Calculated properties

bare TiN(100), reaction Mo(CO)6 → Mo(CO)5* + CO* at a full inhibitor layer of hexafluoroacetylacetone (enol) (bound by Hhfac → C5HO2F6* + ½ H2; 2.8 per nm²), 1.78 nm² cell, gas at 10 Pa
functional: transition-state theory on optB88-vdW//r²SCAN+rVV10
remark: not checked against measurements; from a constrained structure, not a true saddle; its electronic state is in doubt; the final products' energy is unknown; with estimated vibrations
log10 of net reaction events per site per second at 150 °C, disregarding competing reactions: -56.0
log10 of net reaction events per site per second at 250 °C, disregarding competing reactions: -45.7
log10 of net reaction events per site per second at 350 °C, disregarding competing reactions: -38.7

amorphous HfO₂ with 6.7×10¹⁴ OH/cm², reaction O-[C6H12BO2]* + Hf(NMe2)4 → O-Hf(NMe2)3* + [C6H12BO2]NMe2 (Hf(NMe2)4 = tetrakis(dimethylamido)hafnium) at a full inhibitor layer of pinacolborane (bound by HBpin + H* → BC6H12O2* + H2; 3.3 per nm²), less one molecule per cell,, cell footprint 1.19 nm², gas pressure set to 10 Pa
functional: transition-state theory on rev-vdW-DF2//r²SCAN+rVV10
remark: not checked against measurements; from a constrained structure, not a true saddle; one patch of a glass that a learned potential made; the true top may be higher; with estimated vibrations
log10 of net reaction events per site per second at 150 °C, disregarding competing reactions: -20.3
log10 of net reaction events per site per second at 250 °C, disregarding competing reactions: -17.9
log10 of net reaction events per site per second at 350 °C, disregarding competing reactions: -16.3

amorphous SiO₂ with 4.1×10¹⁴ OH/cm², reaction O-[C10H23Si]* + Ru(EtCp)2 → O-Ru(EtCp)* + [C10H23Si]EtCp (Ru(EtCp)2 = bis(ethylcyclopentadienyl)ruthenium) at a full inhibitor layer of (dimethylamino)dimethyl(octyl)silane (bound by SiMe2(nOct)(NMe2) + H* → SiC10H23* + C2H7N; 2.8 per nm²), less one molecule per cell,, cell footprint 1.45 nm², gas pressure set to 10 Pa
functional: transition-state theory on HSE06-D3(BJ)//r²SCAN+rVV10
remark: not checked against measurements; from a constrained structure, not a true saddle; one patch of a glass that a learned potential made; the final products' energy is unknown; the reference layer relaxed to a lower form; the slab has a lower form; with estimated vibrations
log10 of net reaction events per site per second at 150 °C, disregarding competing reactions: -63.6
log10 of net reaction events per site per second at 250 °C, disregarding competing reactions: -52.1
log10 of net reaction events per site per second at 350 °C, disregarding competing reactions: -44.2